First-principles data

Neutral interstitial lanthanum in cubic SrLaCoH6 (space group F-43m, no. 216) (36-atom simulation cell) was studied in PBEsol, where its largest shift of a host atom equals 0.116 Å.
A neutral vacant gallium site (3-fold site) in monoclinic Ga2Al4N3P3 (space group Cm, no. 8) (24-atom simulation cell) was studied in r2SCAN, where its largest shift of a host atom equals 0.358 Å.
Within PBEsol, a neutral iodine-on-lithium antisite defect in rhombohedral LiNi2IO6 (space group R3, no. 146) (40-atom simulation cell) is found to have a largest shift of a host atom of 0.707 Å.
Neutral interstitial oxygen in monoclinic Sr2ScNbO6 (space group C2/m, no. 12) (30-atom simulation cell) was studied in r2SCAN, where its largest shift of a host atom equals 0.594 Å.
Within r2SCAN, a neutral helium interstitial defect in tetragonal LaRu2In2B (space group P4/mmm, no. 123) (24-atom simulation cell) is found to have a largest shift of a host atom of 0.103 Å.
Within r2SCAN, a neutral carbon interstitial defect in tetragonal La3ScSn12 (space group P4/mmm, no. 123) (32-atom simulation cell) is found to have a largest shift of a host atom of 0.170 Å.
A neutral lithium interstitial defect in monoclinic Ba2SrB2O6 (space group C2/m, no. 12) (33-atom simulation cell) was studied in r2SCAN, where its largest shift of a host atom equals 0.322 Å.
Within r2SCAN, neutral interstitial nitrogen in monoclinic Hf4ZnN2 (space group P2_1/m, no. 11) (28-atom simulation cell) is found to have a largest shift of a host atom of 0.369 Å.
Neutral interstitial aluminum in orthorhombic ordered In0.875Al0.125Sb (space group Amm2, no. 38) (32-atom simulation cell) was studied in r2SCAN, where its largest shift of a host atom equals 2.892 Å.
A neutral boron interstitial defect in orthorhombic Ta5Al3 (space group Fmmm, no. 69) (32-atom simulation cell) was studied in r2SCAN, where its largest shift of a host atom equals 0.310 Å.
Neutral interstitial potassium in rhombohedral K4CdBr6 (space group R-3c, no. 167) (44-atom simulation cell) was studied in r2SCAN, where its largest shift of a host atom equals 2.016 Å.
Within r2SCAN, neutral interstitial oxygen in tetragonal CsAgO (space group I4/mmm, no. 139) (36-atom simulation cell) is found to have a largest shift of a host atom of 0.140 Å.
Within r²SCAN+D3(BJ), a neutral Zn interstitial in ZnSbI (space group Cmcm) (30-atom cell) is found to have a largest shift of a host atom of 0.466 Å.
Within r2SCAN, neutral interstitial oxygen in tetragonal La2Y2Sn2O (space group I4/mmm, no. 139) (35-atom simulation cell) is found to have a largest shift of a host atom of 0.296 Å.
Within r2SCAN, a neutral H interstitial in Ni6In2N (space group P4/mmm) (36-atom cell) is found to have a largest shift of a host atom of 0.019 Å.
Neutral interstitial phosphorus in triclinic Al6PAsSb4 (space group P1, no. 1) (48-atom simulation cell) was studied in r2SCAN, where its largest shift of a host atom equals 1.457 Å.
Neutral interstitial selenium in monoclinic Sc8Se3S4 (space group C2/m, no. 12) (30-atom simulation cell) was studied in r2SCAN, where its largest shift of a host atom equals 0.040 Å.
Within r2SCAN, neutral interstitial aluminum in rhombohedral Ga4Al3As7 (space group R3, no. 146) (42-atom simulation cell) is found to have a largest shift of a host atom of 0.288 Å.
Within r2SCAN, neutral interstitial selenium in trigonal NaCrSe2 (space group P-3m1, no. 164) (36-atom simulation cell) is found to have a largest shift of a host atom of 0.685 Å.
Within r2SCAN, neutral interstitial potassium in trigonal K2PdNiH6 (space group P-3m1, no. 164) (30-atom simulation cell) is found to have a largest shift of a host atom of 1.439 Å.
A neutral copper interstitial defect in rhombohedral ordered YSc0.75In0.25N2 (space group R3m, no. 160) (48-atom simulation cell) was studied in r2SCAN, where its largest shift of a host atom equals 0.349 Å.
Within r2SCAN, neutral interstitial gallium in tetragonal ordered In0.75Ga0.25N (space group I-42m, no. 121) (32-atom simulation cell) is found to have a largest shift of a host atom of 0.781 Å.
Neutral interstitial fluorine in tetragonal GdSF (space group P4/nmm, no. 129) (24-atom simulation cell) was studied in PBEsol, where its largest shift of a host atom equals 1.039 Å.
Within r2SCAN, neutral interstitial indium in cubic Y6In2CO (space group Fm-3m, no. 225) (30-atom simulation cell) is found to have a largest shift of a host atom of 1.217 Å.
Within r2SCAN, a neutral hydrogen interstitial defect in rhombohedral GaP (space group R-3m, no. 166) (28-atom simulation cell) is found to have a largest shift of a host atom of 0.598 Å.
A neutral nitrogen interstitial defect in tetragonal Pt9Sn2Sb (space group P4/mmm, no. 123) (24-atom simulation cell) was studied in r2SCAN, where its largest shift of a host atom equals 0.410 Å.
A neutral Y interstitial in Y6NiSb2 (space group P-62m) (27-atom cell) was studied in PBEsol, where its largest shift of a host atom equals 2.468 Å.
Neutral interstitial platinum in trigonal RaPtBiO6 (space group P312, no. 149) (27-atom simulation cell) was studied in r2SCAN, where its largest shift of a host atom equals 0.199 Å.
Neutral interstitial gold in orthorhombic Hf4AuZn3 (space group Pmm2, no. 25) (32-atom simulation cell) was studied in r2SCAN (remark: doubtful: a label or description may not fit the structure that was computed), where its largest shift of a host atom equals 2.254 Å.
Within r2SCAN, a neutral N interstitial in La5Ru2Zn (space group Fmmm) (32-atom cell) is found to have a largest shift of a host atom of 0.348 Å.
A neutral N interstitial in La8SiGe5 (space group I-4) (28-atom cell) was studied in r2SCAN, where its largest shift of a host atom equals 0.528 Å.
Within r2SCAN, a neutral vacant silver site in tetragonal SrAg2S2 (space group I4_1/amd, no. 141) (30-atom simulation cell) is found to have a largest shift of a host atom of 1.068 Å.